Computed values

r²SCAN predicts that the Au_Zn defect (5-fold site) in Sr2PtZn3Ga4 (space group C222) (1 in 9) has a substitution energy of -0.70 eV. r²SCAN gives the (11-20) facet of La2RuAlO6 (space group R-3) (11.1 Å film) a surface energy of 1.32 J/m². r²SCAN predicts that the (100) facet of NaLiTe (space group P4/nmm) (9.0 Å film) has a surface energy of 0.42 J/m². PBEsol gives the (010) facet of Ti3Pt2NiSi3 (space group Imm2) (12.2 Å film) an ionization potential of 4.45 eV. r2SCAN+rVV10 gives Al substituting for Zn in ZnGa2O4 (space group Imma) (1 in 4) a substitution energy of -2.32 eV. AM05 predicts that the La_Ti⁰ defect in SrLaTi2O6 (space group I-42m) (40-atom cell, from the pure elements) (remark: doubtful: it includes the strain energy of another functional's geometry) has a defect formation energy of 2.91 eV. HSE06 gives the (001) facet of SrLaCo (space group Cmcm) (7.9 Å film) a work function of 2.40 eV. PET-OMat-S (machine-learned potential) predicts that the Zr_Hf⁰ defect (site 2 of 4) in a sheet of Hf4ZrSe8Te2 (30-atom cell, from the pure elements) (remark: doubtful) has a defect formation energy of -0.03 eV. HSE06 gives the Va_Sn⁰ defect (next to 5 S and 1 Se) in a sheet of Sn2PtS5Se (27-atom cell) a height between the outermost atoms of 3.102 Å, a mean outward shift of the defect site's first shell of neighbours of -0.304 Å and a largest shift of a host atom of 2.108 Å. HSE06 predicts that a thin film exposing the (100) face of InAlO3 (about 10 Å thick (on the ordered crystal's own axes)) has a theoretical band gap of 3.33 eV. PBEsol gives a thin film exposing the (0001) face of CoPd (about 8 Å thick ({111} on the underlying cubic axes), with Pt for the outermost Pd) a work function of 5.42 eV. PET-OMat-S+D3(BJ) (machine-learned potential) gives MgCd3ZnTe5 (space group R3m) (remark: without LO-TO splitting) a top optical phonon of 273 cm⁻¹.